Calculated properties

MgCdHg2S4 (P4mm); PET-MAD-S 1.6 (machine-learned potential); stiffness matrix element C44 26.88 GPa; Poisson's ratio (Voigt–Reuss–Hill average) 0.316; polycrystalline longitudinal elastic wave velocity v_l 4.026 km/s; v_t (polycrystal) 2.089 km/s; Debye temperature from elastic constants 255.1 K
HfPdCdAl (F-43m); HSE06 hybrid DFT; stiffness matrix element C44 46.93 GPa; Poisson's ratio (Voigt–Reuss–Hill average) 0.417